formula, symmetry, functional, calculated band-gap energy [eV]
Fe2GaGe, Fm-3m, DFT-LDA, 0.00